YGa2AlN4 (space group Pm)
functional: HSE06@PBE
theoretical bandgap: 2.84 eV

ordered Zr0.25Ti0.75Se2 (space group Cmmm)
functional: PBEsol
theoretical bandgap: 0.00 eV

ordered In0.75Ga0.25S (space group I422)
functional: PBE
theoretical bandgap: 0.00 eV

Mg3PAs (space group Cmme), (100) plane strained biaxially by -2%
functional: PBEsol+D3(BJ)
theoretical bandgap: 0.59 eV

ordered AlAs0.5Sb0.5 (space group P-4m2)
functional: AM05
theoretical bandgap: 0.69 eV

AlSe, sheet, +1.5% uniaxial strain along a shortest lattice vector, other dimensions held
functional: PBEsol+D3(BJ)
theoretical bandgap: 1.52 eV

β-Ti
functional: SCAN
theoretical bandgap: 0.00 eV
observed: band gap 0 eV (β (bcc), metallic, no gap)

SiO2 (space group P6222), -3% biaxial strain in the (0001) plane
functional: PBEsol
theoretical bandgap: 5.50 eV
observed: unstrained SiO2 (amorphous, fused silica): band gap 9.0 eV (298 K)